Compound & Space group & Case & Functional & Mean transverse strain ε$_{trans}$ [%] \\
\hline
V4CP2 & P-62m & -1.5% uniaxial strain along [11-20] & GGA-PBE & 0.432 \\
Ga$_{7}$InSSe$_{7}$ & P3m1, #156 & under uniaxial strain of -1% in the [11$\bar{2}$0] direction & PBE+D3(BJ) & 0.224 \\
GaAlAsSb & R3m & -1% uniaxial strain along [0001] & GGA-PBEsol & 0.210 \\
O$_{4}$TiV & I$\bar{4}$m2, #119 & under uniaxial strain of +1% in the [001] direction & GGA-PBE & -0.285 \\
GeMg$_{2}$O$_{6}$Ti & R3, #146 & under uniaxial strain of +1.6% in the [0001] direction & GGA-PBEsol & -0.303 \\
YSc2AlN4 & I4/mmm & -3.6% uniaxial strain along [001] & GGA-PBE & 1.134 \\
CdPb$_{2}$Sn$_{3}$Te$_{6}$ & P4/mmm, #123 & under uniaxial strain of -1% in the [110] direction & GGA-PBEsol & 0.052 \\
N$_{2}$VW & P6$_{3}$/mmc, #194 & under uniaxial strain of +1.2% in the [11$\bar{2}$0] direction & GGA-PBE & -0.226 \\
AlCu & P-6m2 & +2% uniaxial strain along [1-100] & GGA-PBEsol & -0.622 \\
AlCuPt$_{2}$ & P4/mmm, #123 & under uniaxial strain of +3.6% in the [001] direction & GGA-PBEsol & -1.251 \\
N$_{6}$W$_{5}$Zr & P$\bar{3}$1m, #162 & under uniaxial strain of +1% in the [1$\bar{1}$00] direction & GGA-PBE & -0.287 \\
FeNaO$_{6}$Y$_{2}$ & R$\bar{3}$, #148 & under uniaxial strain of -1.5% in the [0001] direction & r²SCAN & 0.146 \\